Simulation summary

compound, space group, functional, Se-site bond length averaged over the 6 nearest neighbours [Å]
monoclinic Pb5 Se6 Sr1, "C2/m, no. 12", DFT-HSE06, 3.097